ZnAl2TiN4 (Pmn2_1, no. 31); HISS; calculated band gap by HISS: 5.12 eV; calculated excess of the least direct gap over the band gap by HISS: 0.35 eV